Simulation summary

RuNiGaAl (Pmmm) by DFT-LDA (remark: doubtful: it includes the strain energy of another functional's geometry) => ΔEf -0.57 eV atom⁻¹
ordered Zr₀.₅Ti₀.₅Ta₆W (Fm3̄, No. 202) by PET-MAD-S 1.6 (machine-learned potential) => ΔEf 0.06 eV atom⁻¹
ordered In₀.₂Ga₀.₂Al₀.₆P (Imm2, No. 44) by optPBE-vdW (remark: doubtful: it includes the strain energy of another functional's geometry) => ΔEf -0.55 eV atom⁻¹
ZnIrSr₂ (R3m, No. 160) by MACE-MPA-0 (machine-learned potential) => ΔEf -0.32 eV atom⁻¹
ScKSeTe (R3m, No. 160) by MS2 (remark: doubtful: it includes the strain energy of another functional's geometry) => ΔEf -1.54 eV atom⁻¹
Al₂Mg₅Ba (Immm, No. 71) by rev-vdW-DF2 (remark: doubtful: it includes the strain energy of another functional's geometry) => ΔEf -0.12 eV atom⁻¹
Rh₂MgSi (Cmcm, No. 63) by GGA-PBEsol => ΔEf -0.74 eV atom⁻¹
Na₂PSe₃ (Cmce, No. 64) by SevenNet-0 (machine-learned potential) => ΔEf -0.73 eV atom⁻¹